Crystal	System	Theory	Remark	VBM relative to the vacuum level above [eV]	Conduction band edge with respect to the vacuum level above the slab [eV]
PtSSe (S-Pt-Se from the top) on SnS2 in the AbC AbC stacking	sites lettered from the bottom, anions in capitals, strained to a common lattice	optB86b-vdW	not checked against measurements	-6.500	-6.093